DFT results

Compound	Method	Remark	Result
2D heterostructure InSe/HfSe$_{3}$	r2SCAN+rVV10 with HSE06 band edges	this method failed a lab check: barrier for holes	VBO (HfSe$_{3}$ − InSe) 0.786 eV
2D heterostructure BN/CdI$_{2}$	r2SCAN+rVV10 with HSE06 band edges	this method failed a lab check: barrier for holes	VBO (CdI$_{2}$ − BN) 0.0434 eV
2D heterostructure CaI$_{2}$/PtSe$_{2}$	r2SCAN+rVV10 with HSE06 band edges	this method failed a lab check: barrier for holes	VBO (PtSe$_{2}$ − CaI$_{2}$) 1.27 eV
2D heterostructure CF/CdPSe$_{3}$	r2SCAN+rVV10 with HSE06 band edges	this method failed a lab check: barrier for holes	VBO (CdPSe$_{3}$ − CF) 2.81 eV
PtTe2 on WSeS	r2SCAN+rVV10 with HSE06 band edges	this method failed a lab check: barrier for holes	VBO (WSeS − PtTe$_{2}$) -1.27 eV
YOBr on MoTe2	r2SCAN+rVV10 with HSE06 band edges	this method failed a lab check: barrier for holes	VBO (MoTe$_{2}$ − YOBr) 2.98 eV
2D heterostructure Mo$_{x}$W$_{1-x}$Te$_{2}$ (x = 0.75)/ZrSeS	r2SCAN+rVV10 with HSE06 band edges	unreliable, as it has next to no gap; this method failed a lab check: barrier for holes	VBO (ZrSeS − Mo$_{0.75}$W$_{0.25}$Te$_{2}$) -1.12 eV
2D heterostructure CdI$_{2}$/HfNBr	r2SCAN+rVV10 with HSE06 band edges	this method failed a lab check: barrier for holes	VBO (HfNBr − CdI$_{2}$) -0.341 eV
2D heterostructure SnS$_{2}$/PtTe$_{2}$	r2SCAN+rVV10 with HSE06 band edges	unreliable, as it has next to no gap; this method failed a lab check: barrier for holes	VBO (PtTe$_{2}$ − SnS$_{2}$) 2.69 eV
2D heterostructure LaOI/phosphorene	r2SCAN+rVV10 with HSE06 band edges	this method failed a lab check: barrier for holes	VBO (phosphorene − LaOI) 1.62 eV
MoTe2 on WSe2	r2SCAN+rVV10 with HSE06 band edges	this method failed a lab check: barrier for holes	VBO (WSe$_{2}$ − MoTe$_{2}$) -0.125 eV
2D heterostructure phosphorene/Mo$_{x}$W$_{1-x}$S$_{2}$ (x = 0.5)	r2SCAN+rVV10 with HSE06 band edges	this method failed a lab check: barrier for holes	VBO (Mo$_{0.5}$W$_{0.5}$S$_{2}$ − phosphorene) -0.652 eV
2D heterostructure MoSeS/Mo$_{x}$W$_{1-x}$Se$_{2}$ (x = 0.75)	r2SCAN+rVV10 with HSE06 band edges	this method failed a lab check: barrier for holes	VBO (Mo$_{0.75}$W$_{0.25}$Se$_{2}$ − MoSeS) 0.794 eV
2D heterostructure ZrNCl/HfNBr	r2SCAN+rVV10 with HSE06 band edges	this method failed a lab check: barrier for holes	VBO (HfNBr − ZrNCl) 0.424 eV
2D heterostructure MgBr$_{2}$/MoTeSe	r2SCAN+rVV10 with HSE06 band edges	this method failed a lab check: barrier for holes	VBO (MoTeSe − MgBr$_{2}$) 2.30 eV
2D heterostructure MgAl$_{2}$Se$_{4}$/phosphorene	r2SCAN+rVV10 with HSE06 band edges	this method failed a lab check: barrier for holes	VBO (phosphorene − MgAl$_{2}$Se$_{4}$) -0.00675 eV